Mn$_3$W$_2$Br$_{12}$ (space group C2/m, #12), element: W; r2SCAN+U+V; average linear-response Hubbard U (r2SCAN): 2.77 eV; average metal–ligand intersite Hubbard V from linear response (r2SCAN): 0.12 eV